Calculated properties

Ga5AlN6 [P31m], C substituting for N (site 3 of 3), 5.56% C; GGA-PBE (remark: doubtful: the moment doesn't fit the electron count, so bands are partly filled on this k-mesh); net spin moment of the cell: 0.849 μB; largest spin moment on one atom: 0.208 μB
orthorhombic SiS2, In replacing Si, 1 in 16; DFT-LDA (remark: doubtful); net spin moment of the cell: 0.331 μB; largest spin moment on one atom: 0.041 μB
InSe, Si substituting for In in a sheet, 1 in 18; PBE+D3 (remark: doubtful); net spin moment of the cell: 0.329 μB; largest spin moment on one atom: 0.018 μB
CoAl2O4 [Fd-3m], neutral Al vacancy, 28-atom cell; GGA-PBEsol (remark: doubtful); net spin moment of the cell: 0.001 μB; largest spin moment on one atom: 2.805 μB
rhombohedral Li6SbBi [R-3m], Sn replacing Bi, under -0.5% of biaxial strain in the (0001) plane ({111} on the underlying cubic axes), 1 in 4; r2SCAN+rVV10 (remark: doubtful); net spin moment of the cell: 0.300 μB; largest spin moment on one atom: 0.075 μB
In5AlP4As2 [P3m1], Si substituting for As (next to 4 In), 1 in 8; r2SCAN meta-GGA (remark: doubtful: the moment doesn't fit the electron count, so bands are partly filled on this k-mesh); net spin moment of the cell: 0.556 μB; largest spin moment on one atom: 0.080 μB
WMoS2Se2 [P3m1], Bi substituting for Se (site 1 of 4), 1 in 12; PBE+D3(BJ) (remark: doubtful); net spin moment of the cell: 0.116 μB; largest spin moment on one atom: 0.019 μB
AgCuHgI4 [P222], In substituting for Hg, 1 in 4; GGA-PBE (remark: doubtful); net spin moment of the cell: 0.500 μB; largest spin moment on one atom: 0.110 μB
cubic Sr2Ta2O7 [Fd-3m], neutral Sr vacancy, 44-atom cell; GGA-PBE; net spin moment of the cell: 2 μB; largest spin moment on one atom: 0.579 μB
rhombohedral SnSi7 [R3m], neutral Sn vacancy, 32-atom cell; GGA-PBE (remark: doubtful: the moment doesn't fit the electron count, so bands are partly filled on this k-mesh); net spin moment of the cell: 0.964 μB; largest spin moment on one atom: 0.078 μB
layered Li2MnO3 [C2/m], neutral Li vacancy (site 3 of 3), 36-atom cell; DFT-LDA (remark: doubtful); net spin moment of the cell: 0.287 μB; largest spin moment on one atom: 2.454 μB
monoclinic GeSi2O6 [C2], neutral Ge vacancy, 36-atom cell; GGA-PBE; net spin moment of the cell: 4 μB; largest spin moment on one atom: 0.536 μB
trigonal GaAl5P3As3 [P3m1], S replacing P (site 1 of 3), 1 in 9; PBEsol+D3(BJ) (remark: doubtful); net spin moment of the cell: 0.496 μB; largest spin moment on one atom: 0.015 μB
half-Heusler TaFeSb, neutral Fe antisite on the Sb site, 24-atom cell; GGA-PBEsol; net spin moment of the cell: 2.999 μB; largest spin moment on one atom: 2.573 μB
Ge5SiN8 [Pm], C substituting for N (site 2 of 8), 1 in 16; GGA-PBEsol; net spin moment of the cell: 1 μB; largest spin moment on one atom: 0.404 μB
Sc3InAl2N6 [P4mm], neutral N interstitial, 48-atom cell; r2SCAN0 (remark: doubtful); net spin moment of the cell: 0.500 μB; largest spin moment on one atom: 0.076 μB